{"formula": "Ca2Pd4SnSi3", "sg": "No. 115", "xc": "r²SCAN-L", "near-Fermi-level density of states (DOS, window half-width ≈ 0.4 eV) [states/eV per atom]": 0.470}
{"formula": "In3GaPSb3", "sg": "No. 160", "case": "Te on the P site, 1/4 substitution", "xc": "DFT-LDA", "near-Fermi-level density of states (DOS, window half-width ≈ 0.4 eV) [states/eV per atom]": 0.132}
{"formula": "hexagonal GaTe", "sg": "P63/mmc", "case": "Cl substituting for Ga, 1 in 16", "xc": "DFT-LDA", "near-Fermi-level density of states (DOS, window half-width ≈ 0.4 eV) [states/eV per atom]": 0.201}
{"formula": "SrCaRhAgN", "sg": "No. 47", "xc": "BEEF-vdW", "near-Fermi-level density of states (DOS, window half-width ≈ 0.4 eV) [states/eV per atom]": 0.405, "polycrystalline shear modulus in the Voigt-Reuss-Hill approximation [GPa]": 33.39, "aggregate Young's modulus Y (VRH) [GPa]": 85.00, "Poisson's ratio (Hill)": 0.273, "longitudinal sound speed in the polycrystalline material [km s⁻¹]": 4.444, "isotropic aggregate V_S [km s⁻¹]": 2.484}
{"formula": "Ta3CSe3", "sg": "No. 148", "xc": "r²SCAN", "near-Fermi-level density of states (DOS, window half-width ≈ 0.4 eV) [states/eV per atom]": 0.392}
{"formula": "Ag3Br2Cl2", "sg": "No. 2", "case": "S on the Br site, 1/10 substitution", "xc": "r²SCAN", "near-Fermi-level density of states (DOS, window half-width ≈ 0.4 eV) [states/eV per atom]": 0.465}
{"formula": "Pd17PtTe12", "sg": "No. 38", "xc": "OFR2", "near-Fermi-level density of states (DOS, window half-width ≈ 0.4 eV) [states/eV per atom]": 0.560}
{"formula": "Cu", "sg": "Fm-3m", "case": "In substituting for Cu, 1 in 27", "xc": "HSE", "near-Fermi-level density of states (DOS, window half-width ≈ 0.4 eV) [states/eV per atom]": 0.207}
{"formula": "YGa5Al", "sg": "No. 123", "case": "Ca on the Y site, 25% Ca substitution", "xc": "GGA-PBEsol", "near-Fermi-level density of states (DOS, window half-width ≈ 0.4 eV) [states/eV per atom]": 0.369}
{"formula": "ε-TaN", "sg": "No. 189", "case": "Ag on the Ta site (3-fold site), 5.56% Ag substitution", "xc": "HSE", "near-Fermi-level density of states (DOS, window half-width ≈ 0.4 eV) [states/eV per atom]": 0.156}
{"formula": "Be12Pd", "sg": "No. 139", "case": "Ag on the Pd site, 1/4 substitution", "xc": "GGA-PBEsol", "near-Fermi-level density of states (DOS, window half-width ≈ 0.4 eV) [states/eV per atom]": 0.181}
{"formula": "RuZnSn4", "sg": "No. 140", "case": "neutral missing Zn atom, 24-atom supercell", "xc": "GGA-PBEsol", "remark": "doubtful", "near-Fermi-level density of states (DOS, window half-width ≈ 0.4 eV) [states/eV per atom]": 0.261}